First-principles data

BaZrP2 (space group R-3m) | LDA (VWN) | density of states within about 0.2 eV of the Fermi level 0.199 states/eV per atom | mean Fermi velocity 5.425 10⁵ m/s